Formula & Symmetry & Case & Functional & Remark & Result \\
\hline
amorphous In-Ga-Zn oxide (In:Ga:Zn = 5:1:6) & - & Zn atom (neighbours O at 1.92, 1.94 and 1.97 Å; H at 1.86 Å; nearest metal Zn at 2.95 Å; 1.86 Å from the defect) at an O vacancy holding one H (charge 0; as H on metal; the missing O was bonded to 2 In and 2 Zn; nearest metals In at 1.6 Å, In at 2.1 Å, Zn at 2.3 Å, Zn at 3.1 Å and Zn at 3.5 Å) & r²SCAN & a learned potential made the glass; it may ionize in a larger cell; this form is never the stable one in HSE06 & net s spin on the atom (in its PAW sphere) 0.006 electrons; net p spin on the atom (in its PAW sphere) 0.011 electrons; net d spin on the atom (in its PAW sphere) 0.006 electrons \\
one HF molecule on a free-standing h-BN sheet one atomic layer thick with a hole made by removing one N atom and its three nearest neighbours, its 6 edge atoms each bearing a single H & - & at the equilibrium physisorption geometry & r2SCAN+rVV10 & - & F-H bond length in the molecule 0.971 Å; largest displacement of an atom of the sheet 0.30 Å; net spin moment 0.00 μB \\
wurtzite AlN & P63mc & Ca on Al's site next to interstitial H, charge -1, spin 1/2, about Cs symmetry, nucleus: Al with 4 N at 1.82 to 1.91 Å, 3.91 Å from the atom with the most spin, mean of 2 alike & PBEsol on HSE06 geometries & this charge is never the stable one & quadrupole coupling eQVzz/h of ²⁷Al -4.06 MHz; net spin on the atom (in its Voronoi cell) 0.016 electrons \\
monoclinic HfO₂ & P2₁/c & Sr–Ta defect pair (Sr_Hf–Ta_Hf), charge 0, spin 1/2, about C1 symmetry, nucleus: Sr with 7 O at 2.32 to 2.47 Å, part of the defect, 2.37 Å from the atom with the most spin & PBEsol on HSE06 geometries & the sign means little, as η is near 1 & quadrupole coupling eQVzz/h of ⁸⁷Sr 67.2 MHz \\
lanthanum interstitial in amorphous Ta₄N₅ & - & initial guess: largest voids, structure relaxed, mean across sites & r²SCAN & not checked against measurements; a learned potential made the glass; an estimate, as the glass settled further at some sites & solution energy (against bulk La) -0.85 eV \\
a-SiO₂ slab carrying 1.4 free OH per nm² of surface & - & etch step (*O)3Si(OH) + HF(g) → (*O)3SiF + H2O(g) (HF replacing OH), Si site with initial Si-O bond lengths of 1.62, 1.64, 1.64 and 1.66 Å, cleavage of the 1.62 Å bond, 1.45 nm² surface cell & r2SCAN+rVV10 & one patch of a glass that a learned potential made; one site of one small amorphous model; other bonds change too; the surface is metastable, as it has a lower form & zero-point correction to the activation barrier (from the adsorbed state) -0.05 eV \\
amorphous gallium-zinc oxide (1:5 Ga:Zn) & - & Zn atom (bonded to 4 O; 3.28 Å from the defect) at interstitial H (charge +1; as a hydroxyl; nearest metals Zn at 2.3 Å, Zn at 2.4 Å, Zn at 2.4 Å, Ga at 2.6 Å and Zn at 3.1 Å) & r²SCAN & such values missed their lab check; a learned potential made the glass; includes a lasting rearrangement of the glass & quadrupole coupling C_Q of ⁶⁷Zn -5.9 MHz; field-gradient asymmetry η 0.88 \\
tetragonal GeO₂ & - & vanadium at the Ge position, charge 0, spin 1/2, about D2h symmetry, nucleus: Ge with 6 O at 1.88 to 1.91 Å, 3.43 Å from the atom with the most spin, mean of 4 alike & HSE06 & the isotropic part lacks core polarization & isotropic ⁷³Ge hyperfine coupling a -5.07 MHz; axial ⁷³Ge hyperfine coupling b (A∥ = a + 2b) -0.25 MHz \\
Sb₂Te₃ & R3̄m & tetradymite structure, [21̄1̄0] tension, transverse and shear stresses relaxed & r2SCAN+rVV10 & - & transverse strain (perpendicular to the load and to [01-10], at 1% tensile strain) -0.4 %; transverse strain (perpendicular to the load and to [01-10], at 2.5% tensile strain) -1.0 %; transverse strain (perpendicular to the load and to [01-10], at 5% tensile strain) -2.2 % \\
crystalline InAlP₂ (P-4m2) with 3.4×10²⁰ cm⁻³ of Si impurities at 3.12% Al-site occupancy & - & ordered alloy, neutral dopants in a periodic supercell, undoped r2SCAN lattice parameters, without SOC & TASK on r2SCAN geometries & the same calculation in HSE06 missed its lab check & optical effective mass along c (undoped host with as many electrons in rigid bands) 0.390 m_e; optical effective mass perpendicular to c (undoped host with as many electrons in rigid bands) 0.590 m_e \\
Al/Nb co-doped orthorhombic Pbcn HfO₂ with 6.25% Al and 6.25% Nb on the cation sites & - & epitaxially strained to the (001) plane of the polar phase at 0% biaxial strain, in its own lowest-energy orientation, single Hf₂₈Al₂Nb₂O₆₄ SQS & r²SCAN & not checked against measurements & energy relative to the polar Pca21 film 21.8 meV per formula unit \\
MnCl2(10-14) & - & reaction Mn* + 2 Cl* + 2 SMe2(g) → Mn vacancy + MnCl2(SMe2)2(g) at a top Mn atom (originally bonded to 5 Cl), 1.58 nm² cell & HSE06-D3(BJ)//r2SCAN+rVV10 & not checked against measurements & overall reaction energy per atom removed 1.18 eV \\
amorphous InGaZnO₄ with a surface OH density of 6.9 nm⁻² & - & band of the Si-O stretch of OH bonded to Ga and Si (one mode per cell) at the reacting site after the step O-SiH2(NHtBu)* + H2O → O-SiH2(OH)* + tBuNH2 (earlier: SiH2(NHtBu)2 binds at O-H and loses NHtBu as tBuNH2), 1.2 nm² supercell & r2SCAN+rVV10 & not checked against measurements; one small patch, and a learned potential made the glass; the product may have lower forms & infrared intensity (per cell, field normal to the surface) 60 km/mol \\
non-crystalline In–Ga–Zn oxide with [In]:[Ga]:[Zn] = 1:3:6 & - & O atom (bonded to 1 Ga and 3 Zn; 3.38 Å from the defect) at an O vacancy (charge 0; the missing O was bonded to 1 Ga and 3 Zn; nearest metals Ga at 1.6 Å, Zn at 1.7 Å, Zn at 1.8 Å, Zn at 2.7 Å and Zn at 3.0 Å) & r²SCAN & such values missed their lab check; a learned potential made the glass & quadrupole coupling C_Q of ¹⁷O -2.76 MHz; field-gradient asymmetry η 0.86 \\
GaN with dual cation substitution by Mg (16.7%) and Zr (16.7%) in the layered-hexagonal (h-BN-type) phase, layers held planar & - & εxx = εyy = -2% referred to the wurtzite phase's (0001) plane, one SQS realization, Ga₃₂Mg₈Zr₈N₄₈ & r²SCAN & not checked against measurements & energy relative to the wurtzite film 441.1 meV per formula unit \\
β-ZrF4(-111) & - & ligand transfer F* + SiCl2(CH3)2 → Cl* + SiFCl(CH3)2, which hands Cl to a top Zr atom (originally bonded to 6 F), 1.80 nm² cell & transition-state theory on r2SCAN+rVV10 & this method missed its lab check on barriers; the barrier may be largely the molecule's release from another site & log10 of the rate of crossing the barrier in s⁻¹ (from the gas at 1 Torr, per free site, 150 °C) -4.5; log10 of the rate of crossing the barrier in s⁻¹ (from the gas at 1 Torr, per free site, 250 °C) -3.6; log10 of the rate of crossing the barrier in s⁻¹ (from the gas at 1 Torr, per free site, 350 °C) -3.0; log10 of the rate constant of crossing the barrier in s⁻¹ (from the adsorbed state, 150 °C) 0.0; log10 of the rate constant of crossing the barrier in s⁻¹ (from the adsorbed state, 250 °C) 2.2; log10 of the rate constant of crossing the barrier in s⁻¹ (from the adsorbed state, 350 °C) 3.8 \\
bixbyite In2O3 & Ia-3 & Au on In's site, on the In site with 6 O neighbours at a mean 2.18 Å, net spin 1 μB at charge +1 and 0 μB at charge 0, in a metastable form at charge 0 & r²SCAN & one charge is never the lowest (negative U); this method missed its lab check & transition level above valence band (+1/0) 1.15 eV; transition level below conduction band (+1/0) 0.51 eV \\
vitreous GeSe₂ & - & one triplet O2 molecule, transition-state structure in one cell's limiting constriction, whose centre lies 2.12 Å from the nearest atom of the undistorted network, shortest contact 2.76 Å from guest O to host Se & r2SCAN+rVV10 & a learned potential made the glass; the search can miss sites where the gas takes an electron or reacts; the top is approximate, as no saddle converged & Bader charge of the molecule -0.17 e; share of the free molecule's spin that stays on it 0.93; bond length in the molecule 1.238 Å; largest displacement of an atom of the glass 0.94 Å; strain energy of the glass 0.47 eV \\
H at the Σ5 (210)[001] symmetric tilt grain boundary in fcc Ag & - & one solute atom per 0.75 nm² & RPBE & only its sign in r2SCAN was checked against measurements & Rice-Wang change in the work of separation per solute atom (negative if embrittling) (solute left where the cleavage finds it) -0.30 eV \\
cubic AsGa & - & Os at the Ga position (Os_Ga), charge 0, spin 1/2, about C3v symmetry, nucleus: As with 1 Os at 2.38 Å and 3 Ga at 2.46 to 2.49 Å, 2.38 Å from the atom with the most spin, mean of 3 alike & HSE06 & sensitive to the k-mesh; rough, as it's sensitive to the k-mesh; the isotropic part lacks core polarization; in a test radical the isotropic part was over 25% off the all-electron value & isotropic ⁷⁵As hyperfine coupling a -18.1 MHz; axial ⁷⁵As hyperfine coupling b (A∥ = a + 2b) -3.57 MHz \\
180° ferroelectric domain wall lying in the (101̄0) plane of wurtzite CuI & - & zigzag domain wall with the IDB* atomic structure & r2SCAN+rVV10 & not checked against measurements; the functionals may have ended in unlike forms of the wall; a lower form on the path isn't counted & wall energy -16.9 mJ/m² \\
gas-phase dissociative electron attachment e⁻ + BMe3(NHMe2) → BMe2(NHMe2)⁻ (as loosely held pieces) + CH3 & - & - & ωB97M-V//ωB97X-D3(BJ) & not checked against measurements & thermochemical threshold energy at 0 K 4.73 eV \\
CH adsorbed on N-precovered Ir(111) with 3.9 N atoms per nm² & - & 1.03 nm² surface supercell & r2SCAN+rVV10//rev-vdW-DF2 & the same calculation in rev-vdW-DF2 missed its lab check on clean surfaces & formation energy (against CH4(g) and H2(g)) 0.88 eV; change in adsorption energy from the clean surface (positive if weaker) 0.46 eV \\
cleavage of SiH₃N(CH₃)₂* into SiH₂N(CH₃)₂* + H* on a Mo₃Si(110) slab terminated by Si and pre-covered by 3.7 N(CH₃)₂ per nm² & - & 1.35 nm² surface supercell & harmonic transition-state theory on optB88-vdW//rev-vdW-DF2 & the same calculation in rev-vdW-DF2 missed its lab check on clean surfaces' barriers; the layer rearranges into a higher form than its reference, and a lower one may exist; the search may have missed a lower arrangement of the layer; any barrier to entering the layer is left out; may be too fast, as any rise to the separated fragments isn't counted & log10 of the reaction probability per collision from the gas (300 °C, if the layer doesn't block it) 0.0 \\